| Compound | System | Theory | Remark | Result |
|---|---|---|---|---|
| bare TiN(100) | surface Ti atom (bonded to 5 N, and to N of the adsorbate; level with the adsorbate-free surface's top heavy atom; one of 2 alike) beside intact adsorbed benzotriazole, coverage 0.86 per nm² | r2SCAN on r2SCAN+rVV10 geometries | - | atoms-in-molecules (AIM) charge on Ti in the ground state 1.86 e; Bader atomic charge q(Ti) in the core-hole final state, hole charge counted 1.49 e; range (max − min) of Ti 2p3/2 shifts over like atoms in the initial-state approximation 0.07 eV |
| clean C54 TiSi₂(001) surface | surface Ti atom (bonded to 8 Si, and to Cl and Mo of the adsorbate; level with the adsorbate-free surface's top heavy atom) beside intact adsorbed MoO2Cl2, surface coverage 0.64 nm⁻² | r2SCAN on r2SCAN+rVV10 geometries | the thin slab distorts; the surface is metastable, as it has a lower form; partly dissociated, with a bond stretched by over 18%; at best metastable, as a reacted form is lower | atoms-in-molecules (AIM) charge on Ti in the ground state 1.34 e; Bader atomic charge q(Ti) in the core-hole final state, hole charge counted 0.93 e |